With ωB97M-V/SMD//B3LYP-D4 with 12 explicit outer waters, we obtain for [In(CH3S)(H2O)5]2+ (solvent: water) (octahedral, singlet, ligand bound by 1 thiol S; ligand, in any protonation state: methanethiolate) a total intrinsic atomic orbital charge on the outer waters of 0.65 e.
Calculations on [Ni(C3H6NO3)(H2O)4]+ (solvent: water) (octahedral, triplet, ligand bound by 1 amine N and 1 carboxyl O, protonated at alcohol O; ligand, in any protonation state: L-serinate) with ωB97M-V/SMD//B3LYP-D4 with 12 explicit outer waters yield a total intrinsic atomic orbital charge on the outer waters of 0.18 e.
Calculations on [Sr(H2PO4)(H2O)7]+ (solvent: water) (square antiprismatic, singlet, ligand bound by 1 phosphoryl O, protonated at phosphoryl O ×2; ligand, in any protonation state: phosphate) with ωB97M-V/SMD//B3LYP-D4 with 12 explicit outer waters yield a total intrinsic atomic orbital charge on the outer waters of 0.49 e.
With ωB97M-V/SMD//B3LYP-D4 with 12 explicit outer waters, we obtain for [Ni(C6H5O)(H2O)5]+ (solvent: water) (octahedral, triplet, ligand bound by 1 phenolic O; ligand, in any protonation state: phenolate) a total intrinsic atomic orbital charge on the outer waters of 0.22 e.
With ωB97M-V/SMD//B3LYP-D4 with 12 explicit outer waters, we obtain for [Ti(C3H6NO2)(OH)3(H2O)] in water (octahedral, singlet, ligand bound by 1 amine N and 1 carboxyl O; ligand, in any protonation state: L-alaninate) a total intrinsic atomic orbital charge on the outer waters of 0.00 e.
With ωB97M-V/SMD//B3LYP-D4 with 12 explicit outer waters, we obtain for aqueous [Co(C3H5NO2S)(H2O)3] (octahedral, quartet, ligand bound by 1 amine N, 1 carboxyl O and 1 thiol S; ligand, in any protonation state: L-cysteinate) a total intrinsic atomic orbital charge on the outer waters of -0.03 e.
Calculations on the aqueous [As(HPO4)(OH)4]⁻ ion (trigonal bipyramidal, singlet, ligand bound by 1 phosphoryl O, protonated at phosphoryl O; ligand, in any protonation state: phosphate) with ωB97M-V/SMD//B3LYP-D4 with 12 explicit outer waters yield a total intrinsic atomic orbital charge on the outer waters of -0.16 e.
Calculations on the aqueous [CuF3(H2O)3]⁻ ion (six-coordinate octahedral, total spin 1/2) with ωB97M-V/SMD//B3LYP-D4 with 12 explicit outer waters yield a total intrinsic atomic orbital charge on the outer waters of -0.14 e.
With ωB97M-V/SMD//B3LYP-D4 with 12 explicit outer waters, we obtain for [RuOF4(H2O)] in water (spin-1 octahedral complex) (remark: spin-contaminated) a total intrinsic atomic orbital charge on the outer waters of 0.31 e.
With ωB97M-V/SMD//B3LYP-D4 with 12 explicit outer waters, we obtain for [Co(C7H6N2)(H2O)5]2+ (solvent: water) (octahedral, quartet, ligand bound by 1 ring N, protonated at ring N; ligand, in any protonation state: benzimidazole) a total intrinsic atomic orbital charge on the outer waters of 0.58 e.
With ωB97M-V/SMD//B3LYP-D4 with 12 explicit outer waters, we obtain for the [Ir(NH3)4(H2O)2]⁴⁺ ion in water (six-coordinate octahedral, total spin 1/2) a total intrinsic atomic orbital charge on the outer waters of 1.44 e.
With ωB97M-V/SMD//B3LYP-D4 with 12 explicit outer waters, we obtain for aqueous [Hf(NH2O)(OH)(H2O)5]²⁺ (dodecahedral, singlet, ligand bound by 1 O on N and 1 amine N; ligand, in any protonation state: hydroxylamine) a total intrinsic atomic orbital charge on the outer waters of 0.54 e.
With ωB97M-V/SMD//B3LYP-D4 with 12 explicit outer waters, we obtain for [ScF(H2O)5]2+ (solvent: water) (octahedral coordination, spin singlet) a total intrinsic atomic orbital charge on the outer waters of 0.75 e.
Calculations on [Ce(C2O4)(H2O)6]+ (solvent: water) (dodecahedral, doublet, ligand bound by 2 carboxyl O; ligand, in any protonation state: oxalate) with ωB97M-V/SMD//B3LYP-D4 with 12 explicit outer waters yield a total intrinsic atomic orbital charge on the outer waters of 0.45 e.
With ωB97M-V/SMD//B3LYP-D4 with 12 explicit outer waters, we obtain for [MoO2(C2H4NO2)(OH)(H2O)] in water (octahedral, singlet, ligand bound by 1 amine N and 1 carboxyl O; ligand, in any protonation state: glycinate) a total intrinsic atomic orbital charge on the outer waters of 0.00 e.
Calculations on the [Ag(CN)3]²⁻ dianion in the aqueous phase (trigonal planar, singlet, ligand bound by 3 C; ligand, in any protonation state: cyanide) with ωB97M-V/SMD//B3LYP-D4 with 12 explicit outer waters yield a total intrinsic atomic orbital charge on the outer waters of -0.35 e.